SrGa2B2O7 (space group Cmcm, #63) (ion: H, by: interstitial, directions: 3) was studied in a learned potential (on structures that it relaxed and DFT didn't), where its MLFF-predicted migration energy Em for 3D diffusion of H_i equals 0.53 eV.

Nd3ZnN (space group Pnma) was studied in r2SCAN, where its mean atomic volume equals 24.1 Å3/atom.

a (01-12)-oriented Fe3Ge2 surface (space group R-3m, #166) was studied in r2SCAN, where its work function Φ equals 4.61 eV.

ZnIn2GeN4 (space group Pc, #7) was studied in r²SCAN, without spin-orbit coupling, over all directions, where its conduction-band effective mass equals 0.11 m_e.

BaPt4As6 (space group C2/c, #15) was studied in r2SCAN, where its ΔHf equals -0.78 eV per atom.

The V_{O} defect in GaO (gallium(II) oxide) (space group Imm2, #44) was studied in the study of a defect (r²SCAN, against HSE06's band edges), where its oxygen vacancy formation energy (oxygen-poor limit, EF at midgap) equals 1.09 eV.

Within r²SCAN+rVV10, HgIn2Se3 (space group Pmma) is found to have a magnetic moment of 0.00 μB per atom.

Within the study of a defect (r²SCAN, against HSE06's band edges), Ti on Bi's site in Bi2(SeO3)2(SeO4) (space group C2/c) is found to have an E_form (mid-gap Fermi level, growth conditions favoring the defect) of 1.20 eV.

Within HSE06, as a correction to r²SCAN+rVV10, a (001)-oriented CuIn3P2Te2 surface (space group P-4m2, #115) is found to have a HSE06 ionization potential of 5.06 eV and a depth of the HSE06 conduction band edge below the vacuum level at the most stable surface of 4.08 eV.

The (10-1) surface of Na3BiO4 (space group P2/c) was studied in r²SCAN+rVV10, where its semi-local DFT electron affinity (EA) equals 3.93 eV and its semilocal ionisation potential IP = E_vac − EV equals 5.60 eV.

a (110)-oriented Sc11Ge10 surface (space group I4/mmm, #139) was studied in r2SCAN, where its work function Φ equals 4.54 eV.

Within r²SCAN+rVV10, Sc4C2S (space group Cmcm, #63) is found to have a G-modulus of 83 GPa and a Young's modulus of elasticity of 202 GPa.